Computed values

Within HSE06, MgPt4NiPd3 (Fmm2) is found to have a calculated E_gap of 0.00 eV.